Simulation summary

Compound  Symmetry  Method  Density [g/cm³]  Cohesive energy [eV/atom]
Be8B2Cl5F17  Pm  r2SCAN meta-GGA  1.79  4.97